Computed values

| Compound | Symmetry | System | Functional | Theoretical band gap [eV] |
|---|---|---|---|---|
| Co3Pd5 | P4/mmm, No. 123 | - | DFT-PBEsol | 0.00 |
| Na6Si2O7 | P2/c | +2% biaxial strain in the (001) plane | DFT-PBEsol | 3.24 |